With hybrid DFT (HSE06), we obtain for half-Heusler SmPtSb (remark: 4f levels left out) a calculated energy band gap of 0.89 eV.
Calculations on Ba1 Te1 (#166) (start: r²SCAN) with G0W0 from r²SCAN yield a minimum direct G0W0 band gap (r2SCAN starting point) of 3.03 eV and a direct QP gap minus fundamental QP gap (G_0W_0 from r2SCAN) of 0.28 eV.
Calculations on a Zn substitutional on Al (Zn$_{Al}$) in ordered In$_{0.25}$Al$_{0.75}$Sb (#26) with a hydrogen-like model (on r²SCAN's band mass) (remark: a hydrogen-like estimate) yield an acceptor ionization energy ΔE$_A$ from the valence band edge of 0.03 eV and a depth of the defect's deepest level from the nearer band edge of 0.03 eV.
With BEEF-vdW, on RPBE's structures, we obtain for the (0001) surface of Al2 Co3 Ge4 (#164) (slab: large) a BEEF-vdW adsorption energy of COOH of -0.38 eV, a BEEF-vdW adsorption energy of HCOO of -0.85 eV and a BEEF-vdW adsorption energy of COOH relative to that of HCOO of 0.47 eV.